Calculated properties

When Cd2Al (P-62m, No. 189) is calculated with HSE, the lowest q = 0 optical phonon frequency ν_opt (minus sign if imaginary) is 20.95 1/cm. We ran r²SCAN on Cu2ScGaSe4 (I-42m, No. 121) and found that its lowest q = 0 optical phonon frequency ν_opt (minus sign if imaginary) is 54.91 1/cm. When In4PNSb2 (Amm2) is calculated with PET-MAD-S 1.6 (machine-learned potential), the lowest q = 0 optical phonon frequency ν_opt (minus sign if imaginary) is 41.18 1/cm. We ran LDA on W2Cu (P-3m1, No. 164) and found that its lowest q = 0 optical phonon frequency ν_opt (minus sign if imaginary) is 73.27 1/cm. When Mo2IrRh (P4/mmm, No. 123) ((001) biaxial strain, ε_∥ = +2.4%, ε_⊥ = 0) is calculated with MACE-MPA-0 (machine-learned potential), the lowest q = 0 optical phonon frequency ν_opt (minus sign if imaginary) is 50.55 1/cm. When Li2Cu (I4/mmm, No. 139) is calculated with HSE, the lowest q = 0 optical phonon frequency ν_opt (minus sign if imaginary) is 211.2 1/cm. When Mg2BN2Cl (C2/c, No. 15) is calculated with r²SCAN, the lowest q = 0 optical phonon frequency ν_opt (minus sign if imaginary) is 66.55 1/cm, the mean high-frequency relative permittivity is 3.173 and the direction-averaged n(0) is 1.781. We ran r²SCAN on Sr2MgAlIn2 (Cm, No. 8) (uniaxial strain ε = +1.5% along [010]) and found that its lowest q = 0 optical phonon frequency ν_opt (minus sign if imaginary) is 65.32 1/cm.